Computed values

compound & space group & case & functional & result \\
\hline
NiVP & P$\bar{6}$2m, hexagonal & - & r2SCAN & DOS within ~0.4 eV of E$_F$ 0.855 states/eV per atom \\
Ti6C2N & P42/mnm & - & HSE12s & DOS within ~0.4 eV of E$_F$ 0.431 states/eV per atom \\
NiAl2 & I4/mmm & In substituting for Al (10-fold site), 1 in 20 & LDA & DOS within ~0.4 eV of E$_F$ 0.386 states/eV per atom \\
Ca5Ag & C2/m & neutral Ca vacancy (10-fold site), 36-atom cell & HSE06 & DOS within ~0.4 eV of E$_F$ 0.826 states/eV per atom \\
Ga$_6$S$_6$TeSe$_2$ & C2/m, monoclinic & - & rMS-RPBEl & DOS within ~0.4 eV of E$_F$ 0.208 states/eV per atom \\
Ir$_3$TiLa$_2$Si$_4$ & C222, orthorhombic & Zn$_{Si}$ (site 2 of 3), on 1 of 12 sublattice sites & r2SCAN+SOC & DOS within ~0.4 eV of E$_F$ 0.608 states/eV per atom \\
Sn$_4$NiPd & P4/mmm, tetragonal & - & revTPSS & DOS within ~0.4 eV of E$_F$ 0.430 states/eV per atom \\
Ti$_3$GeN & Cmcm, orthorhombic & Va$_{Ti}$ (q = 0) (14-fold site), 30 atoms per supercell & HSE06 & DOS within ~0.4 eV of E$_F$ 0.396 states/eV per atom \\
Ag$_4$MgCa & F$\bar{4}$3m, cubic & Li$_{Mg}$, on 1 of 4 sublattice sites & MS-B86bl & DOS within ~0.4 eV of E$_F$ 0.446 states/eV per atom \\
Rh$_6$ZrGe$_4$ & P$\bar{6}$m2, hexagonal & - & HSE06 & DOS within ~0.4 eV of E$_F$ 0.311 states/eV per atom \\
Pt2Cu3 & P42/m & Ga substituting for Pt, 1 in 12 & LDA & DOS within ~0.4 eV of E$_F$ 0.511 states/eV per atom \\
Cu$_2$CaP$_2$ & I4/mmm, tetragonal & - & PBEsol & DOS within ~0.4 eV of E$_F$ 0.301 states/eV per atom \\
NbTa$_2$TiC$_4$ & P4mm, tetragonal & Zr$_{Ta}$ (site 1 of 2), on 1 of 8 sublattice sites & r2SCAN+SOC & DOS within ~0.4 eV of E$_F$ 0.301 states/eV per atom \\
Al$_4$Cu$_2$Ag & R$\bar{3}$m, rhombohedral & - & PBEsol & DOS within ~0.4 eV of E$_F$ 0.296 states/eV per atom \\
ZnLaCa & I4mm, tetragonal & Va$_{Ca}$ (q = 0), 27 atoms per supercell & HISS & DOS within ~0.4 eV of E$_F$ 0.880 states/eV per atom \\
Al$_5$RhZr & P4/mmm, tetragonal & Zn$_{Al}$ (12-fold site), 10% Zn doping & LDA & DOS within ~0.4 eV of E$_F$ 0.276 states/eV per atom \\
TaTi$_5$Sb$_2$ & P$\bar{4}$m2, tetragonal & Ti$_{Ta}$ (q = 0), 32 atoms per supercell & r2SCAN & DOS within ~0.4 eV of E$_F$ 1.325 states/eV per atom \\
CdMg$_5$YLa & P4/mmm, tetragonal & - & GAM & DOS within ~0.4 eV of E$_F$ 0.671 states/eV per atom; mixing energy relative to LaYCd$_6$ and LaYMg$_6$ in the P4/mmm structure 12.20 meV per atom \\
Pt$_2$Ti$_2$S$_3$Se$_5$ & Pm, monoclinic & - & r2SCAN+D3(BJ)-ATM+SOC & DOS within ~0.4 eV of E$_F$ 0.211 states/eV per atom \\
YFe2O4 & P2/m & - & PBEsol & DOS within ~0.4 eV of E$_F$ 0.451 states/eV per atom; maximum atom-resolved spin moment 3.392 μB \\
Al$_2$CuIr & Cmme, orthorhombic & - & PBEsol & DOS within ~0.4 eV of E$_F$ 0.095 states/eV per atom \\
PdAl & P213 & As substituting for Al, 1 in 16 & r2SCAN-L & DOS within ~0.4 eV of E$_F$ 0.199 states/eV per atom \\
Nb$_2$SnPtS$_8$ & Pm, monoclinic & - & HSE06 & DOS within ~0.4 eV of E$_F$ 0.236 states/eV per atom \\
Hf3Ta2S2Se8 & P1 & I substituting for Se (site 1 of 8), 1 in 16 & rVV10 & DOS within ~0.4 eV of E$_F$ 0.284 states/eV per atom \\